DFT results

LAK on r2SCAN geometries predicts that an In atom (bonded to 4 O at 2.04 to 2.17 Å) in amorphous In-Zn oxide (In:Zn = 5:1) (defect-free, quenched sample 4) (remark: such values missed their lab check, which had only other elements; a learned potential made the glass) has a quadrupole coupling C_Q of ¹¹⁵In of -308 MHz.

r2SCAN meta-GGA predicts that an In atom (bonded to 6 O; to 5 O without the defect; 3.38 Å from the defect) at an O vacancy holding two H (charge +2; as one H on metal and a hydroxyl; the missing O was bonded to 1 In and 2 Zn; nearest metals Zn at 1.7 Å, In at 2.1 Å, Zn at 2.5 Å, In at 3.4 Å and In at 3.5 Å) in amorphous InZnO_x (In/Zn = 2/1) (remark: such values missed their lab check, which had only other elements; a learned potential made the glass) has a quadrupole coupling C_Q of ¹¹⁵In of -286 MHz and a field-gradient asymmetry η of 0.53.

LAK on r2SCAN geometries predicts that an In atom (bonded to 6 O at 2.06 to 2.59 Å) in amorphous In-Ga oxide (In:Ga = 3:1) (defect-free, quenched sample 7) (remark: such values missed their lab check, which had only other elements; a learned potential made the glass) has a quadrupole coupling C_Q of ¹¹⁵In of -242 MHz.

LAK on r2SCAN geometries gives an In atom (with a share of the trapped electrons; neighbours O at 2.06, 2.28, 2.43 and 2.48 Å; nearest metal Ga at 2.70 Å; 1.53 Å from the defect) at an O vacancy (charge 0; the missing O was bonded to 1 In and 2 Ga; nearest metals Ga at 1.5 Å, In at 1.5 Å, Ga at 2.5 Å, Ga at 3.3 Å and In at 3.4 Å) in amorphous InGaO_x (In/Ga = 1/2) (remark: such values missed their lab check, which had only other elements; a learned potential made the glass) a quadrupole coupling C_Q of ¹¹⁵In of -390 MHz and a field-gradient asymmetry η of 0.59.